Simulation summary

With SCAN, we obtain for Cd<sub>2</sub>GeSe<sub>4</sub> (I-4) a hole effective mass m<sub>h</sub>* harmonically averaged over directions of 0.343 m₀.

With PBEsol, we obtain for ZrTaO4F (P2221) (remark: doubtful: two programs disagree under PBEsol) a hole effective mass m<sub>h</sub>* harmonically averaged over directions of 2.246 m₀.

Calculations on InAlCl<sub>6</sub> (C2) with rVV10 yield a hole effective mass m<sub>h</sub>* harmonically averaged over directions of 2.071 m₀, an arithmetic mean of the Voigt and Reuss shear moduli of 9.96 GPa, a Hill Young's modulus E<sub>H</sub> of 25.63 GPa and a ν<sub>H</sub> of 0.287.

Calculations on Ag<sub>4</sub>I<sub>3</sub>Br (I-42m) with PBEsol yield a hole effective mass m<sub>h</sub>* harmonically averaged over directions of 0.384 m₀, an arithmetic mean of the Voigt and Reuss shear moduli of 5.86 GPa, a Hill Young's modulus E<sub>H</sub> of 16.64 GPa, an elastic stiffness constant C<sub>11</sub> of 38.71 GPa and an elastic stiffness constant C<sub>12</sub> of 32.60 GPa.

Calculations on Cd<sub>3</sub>Zn<sub>2</sub>Se<sub>2</sub>Te<sub>3</sub> (Imm2) with rev-vdW-DF2 yield a hole effective mass m<sub>h</sub>* harmonically averaged over directions of 0.127 m₀.

With LDA, we obtain for GeC<sub>2</sub>N<sub>2</sub>S<sub>2</sub> (P-1) (remark: doubtful) a hole effective mass m<sub>h</sub>* harmonically averaged over directions of 1.127 m₀.

With r2SCAN+D3(BJ), we obtain for Na<sub>2</sub>PdH<sub>6</sub> (Fm-3m) a hole effective mass m<sub>h</sub>* harmonically averaged over directions of 0.955 m₀.

Calculations on Cd<sub>4</sub>PbS<sub>3</sub>Te<sub>2</sub> (R3m) with TASK yield a hole effective mass m<sub>h</sub>* harmonically averaged over directions of 0.401 m₀.

Calculations on Cd3Mg2SeTe4 (R3m) with LDA yield a hole effective mass m<sub>h</sub>* harmonically averaged over directions of 0.239 m₀.

With r2SCAN+rVV10, we obtain for KGaSSe (C2/m) (remark: doubtful) a hole effective mass m<sub>h</sub>* harmonically averaged over directions of 0.482 m₀.

With SG4, we obtain for Sr2ThLi2S5 (C2/m) (remark: doubtful) a hole effective mass m<sub>h</sub>* harmonically averaged over directions of 0.665 m₀.

Calculations on scandium niobate (Pnc2) with LDA (remark: doubtful) yield a hole effective mass m<sub>h</sub>* harmonically averaged over directions of 2.849 m₀.

Calculations on Sc<sub>7</sub>InN<sub>8</sub> (Cmmm) with r2SCAN+rVV10 yield a hole effective mass m<sub>h</sub>* harmonically averaged over directions of 0.408 m₀.

Calculations on NaLuTe<sub>2</sub> (P-3m1) with PBEsol yield a hole effective mass m<sub>h</sub>* harmonically averaged over directions of 0.269 m₀, an arithmetic mean of the Voigt and Reuss shear moduli of 20.27 GPa, a Hill Young's modulus E<sub>H</sub> of 50.44 GPa, an elastic stiffness constant C<sub>11</sub> of 66.29 GPa and an elastic stiffness constant C<sub>12</sub> of 23.46 GPa.

Calculations on Li<sub>2</sub>Ba<sub>2</sub>ZrSe<sub>5</sub> (C2/m) with BEEF-vdW yield a hole effective mass m<sub>h</sub>* harmonically averaged over directions of 0.550 m₀.

With r2SCAN+rVV10, we obtain for AgAuAlGaSe4 (I-4) a hole effective mass m<sub>h</sub>* harmonically averaged over directions of 0.266 m₀.

With r2SCAN, we obtain for InB4PAs4 (I-4) a hole effective mass m<sub>h</sub>* harmonically averaged over directions of 0.262 m₀ and a largest normal-mode wavenumber at the simulation cell's Brillouin-zone center of 664.7 cm⁻¹.

Calculations on Al<sub>5</sub>P<sub>3</sub>Sb<sub>2</sub> (R3m) with MS0 yield a hole effective mass m<sub>h</sub>* harmonically averaged over directions of 0.281 m₀.

With HLE16, we obtain for CdHe<sub>2</sub>TiF<sub>6</sub> (Fm-3m) (remark: doubtful) a hole effective mass m<sub>h</sub>* harmonically averaged over directions of 5.845 m₀.

Calculations on CaPb2Br6 (R-3m) with LDA yield a hole effective mass m<sub>h</sub>* harmonically averaged over directions of 0.789 m₀.

With optPBE-vdW, we obtain for CaTlSCl (R3m) a hole effective mass m<sub>h</sub>* harmonically averaged over directions of 0.759 m₀.

With AK13, we obtain for SrPbHf<sub>2</sub>S<sub>4</sub>O<sub>2</sub> (Imm2) (remark: doubtful) a hole effective mass m<sub>h</sub>* harmonically averaged over directions of 1.290 m₀.

Calculations on LiAgGeO3 (P212121) with optPBE-vdW yield a hole effective mass m<sub>h</sub>* harmonically averaged over directions of 2.757 m₀.

With LAK, we obtain for Rb<sub>2</sub>PoI<sub>6</sub> (I4/m) a hole effective mass m<sub>h</sub>* harmonically averaged over directions of 0.865 m₀.